rhombohedral Fe2O6PbZr in R3, rhombohedral by r²SCAN -> highest spin magnetic moment among all atomic sites 3.989 μ_B
tetragonal Al2O6TiY in I-42m, tetragonal by GGA-PBEsol -> highest spin magnetic moment among all atomic sites 0.855 μ_B
MnNiAs2S6 in C2 by rev-vdW-DF2 -> highest spin magnetic moment among all atomic sites 1.441 μ_B
orthorhombic ordered CoS0.5Se0.5 in C222, orthorhombic, in the Fe2SSe lattice by r²SCAN -> highest spin magnetic moment among all atomic sites 2.193 μ_B
TaVSn2S6TeSe in P3m1, +2.4% biaxial strain in the (0001) plane, other dimensions held by HSEsol -> highest spin magnetic moment among all atomic sites 1.663 μ_B
rhombohedral AlB6Co3O15 in R3, rhombohedral by PBE+U -> highest spin magnetic moment among all atomic sites 0.000 μ_B
monoclinic Cr2O7Rb6 in P21/c, monoclinic by r²SCAN -> highest spin magnetic moment among all atomic sites 1.800 μ_B
tetragonal CrH6Rb3 in I4/mmm, tetragonal by LDA+U -> highest spin magnetic moment among all atomic sites 2.800 μ_B